DFT results

We ran LAK ΔSCF on r2SCAN geometries on a Zn atom (neighbours O at 1.90, 1.96, 1.98 and 1.98 Å; nearest metal In at 3.06 Å; 2.43 Å from the defect) at interstitial H (charge +1; as a hydroxyl; nearest metals Zn at 2.4 Å, Zn at 2.4 Å, In at 2.6 Å, Ga at 2.7 Å and In at 2.9 Å) in amorphous indium gallium zinc oxide with an atomic ratio of In:Ga:Zn = 5:1:6 (remark: not checked against measurements; a learned potential made the glass; without the cell's charged background, about 0.2 eV higher per unit of positive charge) and found that its Zn 2p BE shift vs. mean Zn BE of the defect-free film is 0.29 eV.